Computed values

Task: estimate the r2SCAN meta-GGA result for P on Ge's site next to Si on Ge's site in diamond-cubic Ge (space group Fd-3m) (at the measured lattice, charge +1) (remark: such values missed their lab check; one k-point can split like atoms by about 0.3 eV).
Answer: Ge 2p BE(defective) − BE(pristine), initial state only, 3-atom mean for the lower-valued of 2 kinds of site at 3.0 Å from the defect centre 0.22 eV, average initial-state Ge 2p core-level shift (CLS, binding-energy scale) from pristine bulk for 3 atoms in the shell 3.0 Å from the defect center, higher in value of the shell's 2 environments 0.67 eV, Ge 2p BE(defective) − BE(pristine), initial state only, 2-atom mean for the lower-valued of 2 kinds of site at 4.2 Å from the defect centre 0.18 eV, average initial-state Ge 2p core-level shift (CLS, binding-energy scale) from pristine bulk for 6 atoms in the shell 4.2 Å from the defect center, higher in value of the shell's 2 environments 0.24 eV and initial-state EB(defective) − EB(pristine) for Ge 2p, averaged over 3 atoms 5.0 Å from the defect center 0.26 eV